[PBEsol ΔSCF on r²SCAN+rVV10 geometries] amorphous HfO2 bearing 6.7 OH groups per square nanometer, C atom (in CH3Cl2Si; bonded to 3 H and Si) of reacted SiMeCl3 (split into CH3Cl2Si (on O) and Cl (on Hf)), adsorption density 0.84 nm⁻² (remark: its lab check passed, but had no case like this; one small patch, and a learned potential made the glass; other products may be lower): core-level C 1s binding energy (from the vacuum level of the adsorbate-free surface, calibrated to one measured line) = 289.01 eV
[HSE06 ΔSCF on r²SCAN+rVV10 geometries] dried a-SiO2 with strained, exposed Si atoms and 1.4 free OH groups per nm², C atom (bonded to 3 H and N; one of 8 alike) of intact adsorbed Sn(NMe2)4, adsorption density 0.69 nm⁻² (remark: its lab check passed, but had no case like this; one small patch, and a learned potential made the glass; the surface is metastable, as it has a lower form): core-level C 1s binding energy (from the vacuum level of the adsorbate-free surface, calibrated to one measured line) = 291.74 eV
[HSE06 ΔSCF on r²SCAN+rVV10 geometries] bare Ge(100) p(2×2) surface with tilted dimers, C atom (in C6H18N3Sn; bonded to 3 H and N; one of 6 alike) of the adsorbed product of the step Sn(NMe2)4 → Sn(NMe2)3* + NMe2*, adsorption density 0.78 nm⁻² (remark: its lab check passed, but had no case like this; the product may have lower forms): core-level C 1s binding energy (from the vacuum level of the adsorbate-free surface, calibrated to one measured line) = 290.82 eV
[HSE06 ΔSCF on r²SCAN+rVV10 geometries] hydroxylated monoclinic ZrO2(-111), with 4.5 bridging OH per nm², C atom (bonded to H and 2 N; C-N 1.33 to 1.34 Å) of intact adsorbed 1,2,4-triazole, coverage 0.75 per nm² (remark: its lab check passed, but had no case like this): core-level C 1s binding energy (from the vacuum level of the adsorbate-free surface, calibrated to one measured line) = 291.92 eV